O_i in low-density a-InGaZnO4 (ρ = 5.53 g/cm³), averaged over sites, Fermi level at EC, chemical potential from ½O2 | DD-PBE0 (remark: a learned potential made the glass; not checked against measurements, and a related check on crystals missed) | formation energy in charge state -2 -2.34 eV
the reactant complex of the gas-phase protolysis NbF2I3 + HI → NbFI4 + HF, singlet | PBE0-D3(BJ)//ωB97X-D3(BJ) (remark: not checked against measurements) | H_rel (298 K, separated reactants as zero) -11.3 kJ mol⁻¹
aqueous conversion of [Fe(C5H11NO2S)(OH)(H2O)4]²⁺ (octahedral, sextet, ligand bound by 1 carboxyl O, protonated at amine N) to [Fe(C5H11NO2S)(OH)(H2O)3]²⁺ (octahedral, sextet, ligand bound by 1 carboxyl O and 1 thioether S, protonated at amine N), balanced by liquid water; ligand, in any protonation state: L-methioninate | LC-ωPBE-D3(BJ)/SMD//B3LYP-D4 with no outer waters (remark: not checked against measurements) | standard-state Gibbs free energy change (25 °C) -7.1 kJ mol⁻¹
C (Fd-3m), Ir on C's site, charge -1, no free-carrier scattering, 1e20 defects/cm³ | PBEsol (partly with r2SCAN force constants) + T-matrix and Boltzmann transport (remark: the same calculation in r2SCAN missed its lab check on dopants that give free carriers; from a small supercell, whose images affect the defect strongly; the force constants are rough) | lattice thermal conductivity reduction at 300 K 85 % | extra thermal resistivity at T = 300 K 2.4 m K/kW
cubic aluminum antimonide (AlSb) (F-43m), Mg on Al's site at the Al core of the 30° Shockley partial, Burgers vector 1/6⟨112⟩, line along ⟨110⟩, glide plane (111), core structure: glide set, with its core atoms paired along the line, one defect per 17.5 Å of line | HSE06 on r2SCAN geometries (remark: not checked against measurements; includes the potential of a charged line, which depends on the cell) | core-site defect level (+1/-1) above bulk Ev 0.66 eV
antipolar orthorhombic (Pbca) HfO2 with Ti on 12.5% of the cation sites, clamped to the polar phase's (001) plane at 0% biaxial strain, in its own lowest orientation, one quasi-random Hf28Ti4O64 cell | r2SCAN+rVV10 | average effective coordination number of Ti 6.5 | average first-shell bond length of Ti 2.046 Å | average effective coordination number of Hf 6.9 | average first-shell bond length of Hf 2.133 Å | average effective coordination number of O 3.4 | average first-shell bond length of O 2.118 Å
amorphous gallium zinc oxide with an atomic Ga:Zn ratio of 5:1, O atom (bonded to 2 Ga and 1 Zn; 3.09 Å from the defect) at an O vacancy holding one H (charge +1; as H on metal; the missing O was bonded to 3 Ga; nearest metals Ga at 1.7 Å, Ga at 1.8 Å, Ga at 2.6 Å, Ga at 3.3 Å and Ga at 3.4 Å) | r²SCAN (remark: such values missed their lab check; a learned potential made the glass; includes a lasting rearrangement of the glass) | electric quadrupole coupling constant C_Q of the O-17 nucleus 5.17 MHz | EFG asymmetry parameter η 0.75
clean Si(111)-(2×2) adatom–rest-atom surface, Cl atom (bonded to Si of the surface) of reacted SiCl4 (split into Cl3Si (on Si) and Cl (on Si)), surface coverage 0.65 nm⁻² | HSE06 ΔSCF on r2SCAN+rVV10 geometries (remark: not checked against measurements; the real surface's full reconstruction is left out; other products may be lower) | Cl 2p3/2 BE shift (reference: Cl attached to Si in SiCl4 vapor) -3.10 eV
clean MgO(100) surface, ordered monolayer of the phosphonic acid C8H19O3P (R-PO(OH)2 → RPO3H* + H*, R = octyl, H* on a surface anion) | rev-vdW-DF2 (remark: not checked against measurements; a small difference, which magnifies errors; at one density or more, protons moved, so the layer isn't quite the equation's product; at one density or more, the molecules pull a cation off the surface, and may etch it) | incremental reaction energy per added molecule (3.79 → 4.55 nm⁻², negative if exothermic) -5.0 eV
ruthenium (Ru) (P6_3/mmc), ordered alloy with Pb on 1 of 16 Ru sites, neutral Ru15Pb supercell, space group P-6m2, uniaxial tension along [0001], all other stress components relaxed | GGA-PBEsol | σ_true at 15% tensile strain 31.2 GPa | σ_true at 17.5% tensile strain 30.0 GPa
h-boron nitride, (B_{N} + Mg_{B}) complex, at the measured lattice, charge +2, spin 1/2, about Cs symmetry, nucleus: Mg with 3 N at 2.15 to 2.18 Å and 1 B at 2.28 Å, part of the defect, 2.28 Å from the atom with the most spin | PBEsol on HSE06 geometries | spin density integrated over the atom's Voronoi cell 0.071 electrons
the aqueous cleavage of the Si-O bond of Si(CH2Cl)(CH3)2-OSiH3 (a cluster model of a silylated oxide or low-k film) by HF with H3O⁺, 3 further explicit waters, etchant at 1 mol/L, its parts already together, direct path with no adduct | r2SCAN-D4/SMD//B3LYP-D4 (remark: this method missed its lab check; the change with temperature is unreliable) | log10 of the Eyring rate constant per bond (s⁻¹) at 80 °C and 1 M preassociated etchant -0.7